First-principles data

[r2SCAN] crystalline WYC2/ZrO2 gate stack (remark: a learned potential made the glass; this method failed its lab check): effective work function (EWF) = 3.721 eV
[r2SCAN] CaGa/SiO2 gate stack (remark: a learned potential made the glass): effective work function (EWF) = 3.030 eV, work function of the separated electrode = 2.637 eV, work of adhesion Wad for rigid separation = 2.372 J/m^2
[r2SCAN] largely disordered Ni3Ba/ZrO2 gate stack, with 4.5 O/nm² at the interface (remark: a learned potential made the glass; this method failed its lab check): effective work function (EWF) = 3.871 eV
[r2SCAN] crystalline Ru/ZrO2 gate stack, with 7 O/nm² at the interface (remark: a learned potential made the glass; this method failed its lab check): effective work function (EWF) = 5.513 eV
[r2SCAN] RhTa on amorphous HfSiO4 (remark: a learned potential made the glass; this method failed a lab check: effective work function on HfO₂): effective work function (EWF) = 4.286 eV
[r2SCAN] crystalline AlRe/HfO2 gate stack, with 2 O/nm² at the interface (remark: a learned potential made the glass; this method failed its lab check): effective work function (EWF) = 3.894 eV
[r2SCAN] OsW on amorphous ZrO2 (remark: a learned potential made the glass; this method failed a lab check: effective work function on HfO₂): effective work function (EWF) = 4.258 eV
[r2SCAN] Re3Ru/Al2O3 gate stack (remark: a learned potential made the glass; this method failed a lab check: effective work function on HfO₂): effective work function (EWF) = 4.267 eV
[r2SCAN] MoPb on amorphous HfSiO4 (remark: a learned potential made the glass; this method failed a lab check: effective work function on HfO₂): effective work function (EWF) = 4.235 eV
[r2SCAN] crystalline Nb3VN4/HfO2 gate stack (remark: a learned potential made the glass; this method failed its lab check): effective work function (EWF) = 3.797 eV
[r2SCAN] crystalline MoZrC2/Al2O3 gate stack, with 4.5 O/nm² at the interface (remark: a learned potential made the glass; this method failed its lab check): effective work function (EWF) = 4.176 eV
[r2SCAN] crystalline NbZr/ZrO2 gate stack, with 7 O/nm² at the interface (remark: a learned potential made the glass; this method failed its lab check): effective work function (EWF) = 3.699 eV
[r2SCAN] largely disordered RhTi/HfO2 gate stack (remark: a learned potential made the glass; this method failed its lab check): effective work function (EWF) = 4.034 eV
[r2SCAN] largely disordered AgMg on amorphous HfO2 with 7 O/nm² between them (remark: a learned potential made the glass; this method failed its lab check): effective work function (EWF) = 3.868 eV
[r2SCAN] Co3Pt/HfO2 gate stack (remark: a learned potential made the glass; this method failed a lab check: effective work function on HfO₂): effective work function (EWF) = 4.523 eV
[r2SCAN] ReTi/Al2O3 gate stack (remark: a learned potential made the glass; this method failed a lab check: effective work function on HfO₂): effective work function (EWF) = 3.901 eV